- Cu$_2$SiTe$_3$ in Cmc2$_1$: r2SCAN (remark: doubtful) average high-frequency dielectric constant 12.56, zero-frequency electronic refractive index (directional average) 3.545
- diindium pentatelluride in I4/m: r2SCAN average high-frequency dielectric constant 11.39, zero-frequency electronic refractive index (directional average) 3.376
- NaP3 in I4/mcm: r2SCAN (remark: doubtful) average high-frequency dielectric constant 8.018, zero-frequency electronic refractive index (directional average) 2.832
- LiK$_2$BiCl$_6$ in R3, cell parameters taken from LiAg$_2$BiCl$_6$: HLE16 average high-frequency dielectric constant 2.824, zero-frequency electronic refractive index (directional average) 1.681, birefringence n$_∥$ − n$_⊥$ relative to the optic axis 0.009
- Ba$_2$Ag$_5$BiSe$_5$S in Cm: PBEsol (remark: doubtful) average high-frequency dielectric constant 10.74, zero-frequency electronic refractive index (directional average) 3.277
- BaTiP$_2$S$_8$ in P-3, +1.5% biaxial strain parallel to (0001): r2SCAN+D3(BJ)-ATM (remark: doubtful) average high-frequency dielectric constant 8.748, zero-frequency electronic refractive index (directional average) 2.958
- LiScC in F-43m, +2% strain applied along the [111] axis: PBEsol (remark: doubtful) average high-frequency dielectric constant 11.51, zero-frequency electronic refractive index (directional average) 3.393
- LiAgS in Pmn2$_1$: r2SCAN average high-frequency dielectric constant 5.586, zero-frequency electronic refractive index (directional average) 2.364
- Zn$_3$InAlSe$_3$S$_3$ in P1: PBEsol average high-frequency dielectric constant 6.544, zero-frequency electronic refractive index (directional average) 2.558
- trihafnium tetranitride in C2/m: r2SCAN average high-frequency dielectric constant 8.544, zero-frequency electronic refractive index (directional average) 2.923
- RbKHgSe in I-4m2: PBEsol average high-frequency dielectric constant 6.525, zero-frequency electronic refractive index (directional average) 2.554, birefringence n$_∥$ − n$_⊥$ relative to the optic axis -0.001
- In$_4$AlP$_5$ in I-4: PBEsol (remark: doubtful) average high-frequency dielectric constant 10.48, directionally averaged lattice thermal conductivity κ$_L$ at 300 K 31.97 W/m-K, κ$_L$ (⊥ c, 300 K) 32.22 W/m-K, c-axis lattice thermal conductivity at 300 K 31.47 W/m-K, mean κ$_{lat}$ of the monoisotopic crystal at T = 300 K 32.12 W/m-K, zero-frequency electronic refractive index (directional average) 3.237
- MgBeZnSe$_3$ in P3m1, +1.2% shear, axes [1-100] and [0001]: N12 average high-frequency dielectric constant 5.830, zero-frequency electronic refractive index (directional average) 2.414
- Tl$_2$BaSn$_2$Te$_4$ in C2/m, +3% strain applied along the [010] axis: r2SCAN (remark: doubtful) average high-frequency dielectric constant 12.16, zero-frequency electronic refractive index (directional average) 3.487
- Ba$_2$GaNbO$_6$ in Fm-3m, +3% biaxial strain parallel to (111): LDA average high-frequency dielectric constant 5.240, zero-frequency electronic refractive index (directional average) 2.289, birefringence n$_∥$ − n$_⊥$ relative to the optic axis -0.025
- Mg$_2$CuGaSe$_4$ in I-42m: PBEsol (remark: doubtful) average high-frequency dielectric constant 7.349, directionally averaged lattice thermal conductivity κ$_L$ at 300 K 6.069 W/m-K, κ$_L$ (⊥ c, 300 K) 6.392 W/m-K, c-axis lattice thermal conductivity at 300 K 5.424 W/m-K, mean κ$_{lat}$ of the monoisotopic crystal at T = 300 K 6.199 W/m-K, zero-frequency electronic refractive index (directional average) 2.711